First-principles data

crystal & space group & case & method & remark & vertical transition energy for radiative hole capture, initial charge state -1 [eV] & optical ionization energy (vertical) for hole detrapping from charge 0 [eV] \\
\hline
monoclinic HfO2 & P21/c & Rh on Hf's site, net spin 1 μB at charge 0 and 0 μB at charge -1 & DFT (r2SCAN) & the host also self-traps holes; such energies were too low in their lab check & 0.60 & 2.13 \\